Simulation summary

Task: estimate the HSE06 result for Zr<sub>3</sub>AuAl<sub>3</sub>Si<sub>2</sub> in P-62m, no. 189.
Answer: lowest Γ-point phonon frequency excluding acoustic modes (imaginary reported as negative) 62.54 cm^-1

Q: What does r²SCAN give for Rb<sub>2</sub>AuAs in Cmcm, no. 63?
A: The lowest Γ-point phonon frequency excluding acoustic modes (imaginary reported as negative) is 39.95 cm^-1.

Q: What does HISS give for CaLa<sub>2</sub>Li<sub>3</sub> in P4/mmm, no. 123?
A: The lowest Γ-point phonon frequency excluding acoustic modes (imaginary reported as negative) is 46.49 cm^-1.

Task: estimate the EAM (force field) result for Ta<sub>6</sub>NiPt<sub>3</sub> in Amm2, no. 38 ((100) plane strained biaxially by +1.5%, remaining dimensions unchanged).
Answer: lowest Γ-point phonon frequency excluding acoustic modes (imaginary reported as negative) 43.93 cm^-1

Q: What does PBEsol give for MgGaPO in Pca2<sub>1</sub>, no. 29?
A: The lowest Γ-point phonon frequency excluding acoustic modes (imaginary reported as negative) is 85.25 cm^-1, the relative permittivity ε<sub>r</sub> (electronic contribution, averaged over directions) is 7.244 and the isotropically averaged refractive index n(λ → ∞) is 2.692.

Task: estimate the r²SCAN result for TiIrPtNi in Pmmm, no. 47.
Answer: lowest Γ-point phonon frequency excluding acoustic modes (imaginary reported as negative) 112.8 cm^-1

Task: estimate the PBEsol result for La<sub>2</sub>Ag<sub>2</sub>SbP in P-6m2, no. 187.
Answer: lowest Γ-point phonon frequency excluding acoustic modes (imaginary reported as negative) 20.26 cm^-1

Q: What does EAM (force field) give for PtCuAl in P-3m1, no. 164?
A: The lowest Γ-point phonon frequency excluding acoustic modes (imaginary reported as negative) is 17.67 cm^-1.

Task: estimate the LDA result for BCl2KO3Zn2 in No. 155 (+1.5% biaxial strain in the (0001) plane).
Answer: lowest Γ-point phonon frequency excluding acoustic modes (imaginary reported as negative) 43.11 cm^-1

Q: What does r²SCAN give for In2GaAsBi2 in I-4m2 (remark: doubtful)?
A: The lowest Γ-point phonon frequency excluding acoustic modes (imaginary reported as negative) is 30.83 cm^-1.

Q: What does r2SCAN+rVV10 give for NbMoTe<sub>4</sub> in P-6m2, no. 187?
A: The lowest Γ-point phonon frequency excluding acoustic modes (imaginary reported as negative) is 23.13 cm^-1.

Q: What does PBEsol give for BaSrSc<sub>2</sub>Se<sub>6</sub> in Cm, no. 8?
A: The lowest Γ-point phonon frequency excluding acoustic modes (imaginary reported as negative) is 52.84 cm^-1, the relative permittivity ε<sub>r</sub> (electronic contribution, averaged over directions) is 8.101 and the isotropically averaged refractive index n(λ → ∞) is 2.846.

Task: estimate the PBEsol result for magnesium nitride (Mg<sub>3</sub>N<sub>2</sub>) in R-3c, no. 167 (at a pressure of 4 GPa).
Answer: lowest Γ-point phonon frequency excluding acoustic modes (imaginary reported as negative) 225.0 cm^-1, lattice thermal conductivity (κ<sub>xx</sub> + κ<sub>yy</sub> + κ<sub>zz</sub>)/3 at 300 K 17.10 W m-1 K-1, lattice thermal conductivity perpendicular to the c axis at 300 K 16.65 W m-1 K-1, lattice thermal conductivity κ<sub>L</sub> along c at 300 K 17.99 W m-1 K-1 and average lattice thermal conductivity of the isotopically pure crystal at 300 K 17.86 W m-1 K-1

Q: What does PBEsol give for Cs<sub>2</sub>CdSnCl<sub>6</sub> in Fm-3m, no. 225?
A: The lowest Γ-point phonon frequency excluding acoustic modes (imaginary reported as negative) is -25.17 cm^-1, the relative permittivity ε<sub>r</sub> (electronic contribution, averaged over directions) is 4.085, the isotropically averaged refractive index n(λ → ∞) is 2.021 and the linear birefringence (e-ray index minus o-ray index) is 0.000.

Q: What does MACE-MPA-0 (machine-learned potential) give for Ti<sub>2</sub>NP in R3m, no. 160?
A: The lowest Γ-point phonon frequency excluding acoustic modes (imaginary reported as negative) is 206.5 cm^-1.

Q: What does PBEsol give for Sr2ZnO2Br2 in C2/m (-0.5% biaxial strain in the (100) plane)?
A: The lowest Γ-point phonon frequency excluding acoustic modes (imaginary reported as negative) is 61.63 cm^-1, the relative permittivity ε<sub>r</sub> (electronic contribution, averaged over directions) is 3.900 and the isotropically averaged refractive index n(λ → ∞) is 1.975.

Q: What does r²SCAN give for Cu3TaS2Te2 in Cmm2?
A: The lowest Γ-point phonon frequency excluding acoustic modes (imaginary reported as negative) is 69.49 cm^-1.

Q: What does SevenNet-0 (machine-learned potential) give for BaCuIn<sub>3</sub> in Pm-3m, no. 221?
A: The lowest Γ-point phonon frequency excluding acoustic modes (imaginary reported as negative) is -32.08 cm^-1.

Task: estimate the Hartree-Fock result for NaCaLuH<sub>6</sub> in P-6, no. 174 (at a pressure of 10 GPa).
Answer: lowest Γ-point phonon frequency excluding acoustic modes (imaginary reported as negative) 66.31 cm^-1

Task: estimate the r²SCAN result for NaLaVO<sub>4</sub> in P4/nmm, no. 129 (-0.75% axial strain in the [001] direction) (remark: not the ground state).
Answer: lowest Γ-point phonon frequency excluding acoustic modes (imaginary reported as negative) 68.04 cm^-1

Q: What does PBEsol give for In<sub>2</sub>Ga<sub>2</sub>As<sub>3</sub>Sb in P3m1, no. 156 (-0.5% (0001) biaxial strain)?
A: The lowest Γ-point phonon frequency excluding acoustic modes (imaginary reported as negative) is 27.12 cm^-1.

Q: What does N12 give for NbIr in P4/mmm, no. 123 (+1.6% (110) biaxial strain)?
A: The lowest Γ-point phonon frequency excluding acoustic modes (imaginary reported as negative) is 141.3 cm^-1.

Q: What does EAM (force field) give for Fe<sub>2</sub>Co in Fd-3m, no. 227?
A: The lowest Γ-point phonon frequency excluding acoustic modes (imaginary reported as negative) is -68.28 cm^-1.

Q: What does PBEsol give for Zn<sub>5</sub>S<sub>4</sub>Se in Cm, no. 8?
A: The lowest Γ-point phonon frequency excluding acoustic modes (imaginary reported as negative) is 66.58 cm^-1.